DFT results

Formula	Symmetry	Functional	Result
K₄BaS₃	P6₃/mmc	r2SCAN+rVV10	volume 32 A^3/atom
ThIr₂Si₂	I4/mmm	DFT-PBEsol	E_form -1.1 eV per atom
KMgAs	P4/nmm	DFT-PBE	volume 27 A^3/atom
VO	P63/mmc	DFT-HSE06	calculated bandgap energy 3.3 eV